Calculated properties

[r²SCAN+U+rVV10] Na2Co5O10 (space group P21/m): formation energy = -1.2 eV per atom